With r²SCAN+rVV10, we obtain for a surface Ru atom (bonded to 9 Ru, and to O of the adsorbate; 1.2 Å below the adsorbate-free surface's top heavy atom) beside intact adsorbed MeSO3H on O(2×2)/Ru(0001) surface with hcp-site O at 1/4 ML coverage (coverage 0.99 per nm²) (remark: at best metastable, as a reacted form is lower) a shortest Ru-Ru bond distance of 2.57 Å, a longest Ru–Ru bond length of 2.72 Å and a d(Ru–O_ads) of 2.17 Å.